Crystal  Space group  System  Method  Remark  Substitution energy E_sub [eV]
T′-La2CuO4  I4/mmm  Se substituting for Cu, 1 in 5  hybrid DFT (HSE06)  -  0.47
rhombohedral sodium hexafluorobismuthate (NaBiF6)  R-3  Mg substituting for Na (Mg(Na)), 1 of 4 replaced  DFT (r2SCAN)  doubtful  -2.54
monoclinic PbCdSe2  C2/m  Li substituting for Pb (Li(Pb)) (site 1 of 2), 1 of 12 replaced  MACE-MPA-0 (machine-learned potential)  -  -0.74
orthorhombic BeCd3O4  Pmn2_1  In substituting for Cd (In(Cd)) (site 2 of 2), 1 of 12 replaced  MS-B86bl  doubtful: it includes the strain energy of another functional's geometry  -0.84
Ca3Zn2Ga9  C2/m  Ta substituting for Ca (12-fold site), 1 in 6  MACE-MPA-0 (machine-learned potential)  -  3.03
tetragonal HfMnAu4  P4/mmm  Sc substituting for Hf (Sc(Hf)), 1 of 4 replaced  DFT (r2SCAN)  -  -0.88
monoclinic CdSnZnO3  P2_1/m  Cu substituting for Zn (Cu(Zn)), 1 of 4 replaced  OFR2  doubtful: it includes the strain energy of another functional's geometry  1.68
orthorhombic Sr2GeTe4  Ama2  I substituting for Te (I(Te)) (site 3 of 3), 1 of 16 replaced  PET-OMAD-S (machine-learned potential)  -  -0.45
CaAuIn2  Cmcm  Sr substituting for Ca, 1 in 8  MS0  doubtful: it includes the strain energy of another functional's geometry  0.09
ilmenite-type lithium niobate  R-3  Se substituting for Nb (Se(Nb)), 1 of 8 replaced  hybrid DFT (HSE06)  -  8.93
BeZn4S5  I-4m2  B substituting for Zn (site 2 of 2), 1 in 20  MACE-MPA-0 (machine-learned potential)  -  2.01
monoclinic Tl4SiS4  Cc  Hg substituting for Tl (Hg(Tl)) (site 1 of 4), 1 of 16 replaced  r2SCAN+rVV10  doubtful: it includes the strain energy of another functional's geometry  1.40
CaLa5  P4/mmm  Hf substituting for Ca, 1 in 4  SevenNet-l3i5 (machine-learned potential)  -  1.07
body-centered cubic gold  -  substitutional Ca dopant (Ca(Au)), 1 of 32 replaced  r2SCAN+SOC  -  -2.01
rhombohedral cadmium cyanamide (CdCN2)  R-3m  B substituting for C (B(C)), 1 of 16 replaced  DFT (r2SCAN)  -  0.38
Sc2Mn2CSi2  I4/mmm  Ti substituting for Sc, 1 in 10  r2SCAN+rVV10  doubtful: it includes the strain energy of another functional's geometry  0.26